diamond cubic Si in Fd-3m, Se on Si's site next to Zn on Si's site, charge +1, spin 1/2, about Cs symmetry, nucleus: Zn with 3 Si at 2.33 to 2.40 Å and 1 Se at 2.62 Å, part of the defect, 2.4 Å from the atom with the most spin by DD-PBE0 on HSE06 geometries (remark: probably depends on the cell's size; the isotropic part lacks core polarization) -> a_iso(⁶⁷Zn) -14.1 MHz, Zn-67 anisotropic HFCC A_dip (A∥ = A_iso + 2A_dip) 8.29 MHz